At the EV93 level, LaAlCl6 in Fm-3m shows an average electron effective mass of 5.39 m_0.
According to GGA-PBEsol, Cs$_3$AgAuI in #139 has an average electron effective mass of 0.32 m_0.
At the HSE06 hybrid DFT level, Li$_2$SiSe$_3$ in #44 shows an average electron effective mass of 0.38 m_0.
According to rVV10, TiZr$_2$S$_6$ in #12 (remark: doubtful) has an average electron effective mass of 0.78 m_0.
At the vdW-DF2 level, Ca2LaTaO6 in C2/m shows an average electron effective mass of 0.89 m_0.
At the GGA-PBEsol level, Ag4Zn2Si2Se3S5 in P1 shows an average electron effective mass of 0.16 m_0.
At the vdW-DF-C09 level, Ti$_2$Pt$_2$PbSi in #115 (remark: doubtful) shows an average electron effective mass of 1.05 m_0.
At the HISS level, Li$_2$BeSiTe$_4$ in #82 shows an average electron effective mass of 0.57 m_0.
At the GGA-PBEsol level, MgZnO$_2$ in #141 shows an average electron effective mass of 0.27 m_0.
At the r²SCAN+rVV10 level, HgBeS$_2$ in #8 shows an average electron effective mass of 0.22 m_0.
According to DFT-LDA, CaZn$_3$O$_4$ in #160 has an average electron effective mass of 0.21 m_0.
According to SG4, BiSbO$_4$ in #88 has an average electron effective mass of 0.75 m_0.